Q: What does HSE06+SOC give for holes in K2Zn(H2P2O7)2·2H2O [P-1] (remark: The holes are so heavy that they may hop rather than move in bands, which the calculation assumes)?
A: The peak thermoelectric power factor per relaxation time at 300 K is 4.6 ×10¹⁰ W/(m K² s), the peak thermoelectric power factor per relaxation time at 600 K is 5.0 ×10¹⁰ W/(m K² s) and the peak thermoelectric power factor per relaxation time at 900 K is 4.9 ×10¹⁰ W/(m K² s).

Q: What does r2SCAN+SOC give for holes in the valence band of Nb₂P₄O₁₅ [P2₁] (remark: The holes are so heavy that they may hop rather than move in bands, which the calculation assumes)?
A: The peak thermoelectric power factor per relaxation time at 600 K is 1.9 ×10¹⁰ W/(m K² s).

Task: estimate the r2SCAN+SOC result for electrons in the conduction band of lithium phosphide LiP [P2₁/c] (remark: The undoped crystal's own electrons and holes change the coefficient by 10 μV/K or more up to 10¹⁸ per cm³ at 900 K, and the second set's often at heavier doping and lower temperature too. Those values hang on the gap, and on giving electrons and holes the same relaxation time. r2SCAN usually makes a gap too narrow. HSE06 gives these bands a gap of 1.49 eV).
Answer: peak thermoelectric power factor per relaxation time at 300 K 7.9 ×10¹⁰ W/(m K² s), peak thermoelectric power factor per relaxation time at 600 K 23 ×10¹⁰ W/(m K² s) and peak thermoelectric power factor per relaxation time at 900 K 39 ×10¹⁰ W/(m K² s)

Task: estimate the HSE06+SOC result for holes in the valence band of barium nickel oxide Ba₂Ni₃O₈ [C2/m].
Answer: peak thermoelectric power factor per relaxation time at 300 K 11 ×10¹⁰ W/(m K² s), peak thermoelectric power factor per relaxation time at 600 K 15 ×10¹⁰ W/(m K² s) and peak thermoelectric power factor per relaxation time at 900 K 16 ×10¹⁰ W/(m K² s)

Task: estimate the HSE06+SOC result for holes in the valence band of vacancy-ordered double perovskite Cs₂PtI₆.
Answer: maximum S²σ/τ at 300 K for abs(S) ≥ 100 μV/K 17 ×10¹⁰ W/(m K² s)

Q: What does HSE06+SOC give for holes in Ag3SbSe4 [I-42m]?
A: The maximum S²σ/τ at 300 K for abs(S) ≥ 100 μV/K is 8.1 ×10¹⁰ W/(m K² s).

Q: What does r2SCAN+SOC give for electrons in the conduction band of silver gold indium oxide AgAuIn₂O₄ [P6̄m2] (remark: The undoped crystal's own electrons and holes change the coefficient by 10 μV/K or more up to 10²⁰ per cm³ at 300 K, up to 10²⁰ at 600 K and up to 10²⁰ at 900 K, and the second set's often at heavier doping and lower temperature too. Those values, of which some even have their sign reversed, hang on the overlap, and on giving electrons and holes the same relaxation time. r2SCAN can close a real gap. HSE06 gives these bands a gap of 0.59 eV)?
A: The peak thermoelectric power factor per relaxation time at 900 K is 5.1 ×10¹⁰ W/(m K² s).

Q: What does r2SCAN+SOC give for holes in the valence band of W₃MoTe₂Se₆ [P6̄m2] (remark: The undoped crystal's own electrons and holes change the coefficient by 10 μV/K or more up to 10¹⁸ per cm³ at 600 K and up to 10¹⁹ at 900 K, and the second set's often at heavier doping and lower temperature too. Those values, of which some even have their sign reversed, hang on the gap, and on giving electrons and holes the same relaxation time. r2SCAN usually makes a gap too narrow. HSE06 gives these bands a gap of 1.08 eV)?
A: The peak thermoelectric power factor per relaxation time at 300 K is 10 ×10¹⁰ W/(m K² s), the peak thermoelectric power factor per relaxation time at 600 K is 15 ×10¹⁰ W/(m K² s) and the peak thermoelectric power factor per relaxation time at 900 K is 20 ×10¹⁰ W/(m K² s).

Q: What does HSE06+SOC give for holes in the valence band of full-Heusler Fe₂NbAl [Fm3̄m]?
A: The maximum S²σ/τ at 300 K for abs(S) ≥ 100 μV/K is 8.1 ×10¹⁰ W/(m K² s) and the maximum S²σ/τ at 600 K for abs(S) ≥ 100 μV/K is 33 ×10¹⁰ W/(m K² s).

Q: What does HSE06+SOC give for holes in the valence band of YInTeO₆ [P3̄1c] (remark: The holes are so heavy that they may hop rather than move in bands, which the calculation assumes)?
A: The peak thermoelectric power factor per relaxation time at 300 K is 17 ×10¹⁰ W/(m K² s).

Q: What does r2SCAN+SOC give for electrons in the conduction band of anorpiment (As₂S₃)?
A: The peak thermoelectric power factor per relaxation time at 900 K is 25 ×10¹⁰ W/(m K² s).

Q: What does r2SCAN+SOC give for electrons in delta-GeS2 [I41/acd]?
A: The peak thermoelectric power factor per relaxation time at 900 K is 29 ×10¹⁰ W/(m K² s).